DFT results

[r2SCAN] Sc6CoZn5 (space group Cmmm): incompressibility = 84 GPa